DFT (r2SCAN) gives an O atom (bonded to 3 Ga; 3.08 Å from the defect) at an O vacancy (charge 0; the missing O was bonded to 3 Ga; nearest metals Ga at 1.5 Å, Ga at 1.7 Å, Ga at 2.5 Å, Ga at 3.3 Å and Ga at 3.5 Å) in amorphous In-Ga-Zn oxide (In:Ga:Zn = 1:4:1) (remark: not checked against measurements; a learned potential made the glass; with the core hole its sign may differ) an O 1s XPS binding energy shift (initial-state approximation) referenced to the mean of all O sites in the defect-free film of -0.34 eV and an initial-state oxygen 1s core-electron binding energy minus that of the same atom without the defect of -0.17 eV.
DFT (r2SCAN) gives an O atom (bonded to 3 In and 1 Zn; 3.74 Å from the defect) at interstitial H (charge +1; as a hydroxyl; nearest metals Zn at 2.2 Å, In at 2.6 Å, In at 2.7 Å, In at 2.7 Å and In at 2.9 Å) in amorphous ternary oxide containing indium and zinc in a mole ratio of 1 to 1 (remark: not checked against measurements; a learned potential made the glass; without the cell's charged background, about 0.2 eV higher per unit of positive charge; with the core hole its sign may differ) an O 1s XPS binding energy shift (initial-state approximation) referenced to the mean of all O sites in the defect-free film of 0.19 eV and an initial-state oxygen 1s core-electron binding energy minus that of the same atom without the defect of -0.04 eV.